Computed values

Compound, Space group, System, Method, Theoretical band gap E_g [eV]
HfVGe, P4/nmm, "(001) surface, 7.2 Å film", HSE06, 0.00